Computed values

Crystal & Theory & Distance to the nearest Nb atom (at its lowest site) [Å] & Height above the clean surface's outermost atom (at its lowest site) [Å] & Bader charge (at its lowest site) [e] & Magnitude of its Hirshfeld spin moment (at its lowest site) [μB] \\
\hline
a single Sb adatom on Nb(110) & r2SCAN+rVV10 & 2.75 & 2.12 & -0.74 & 0.00 \\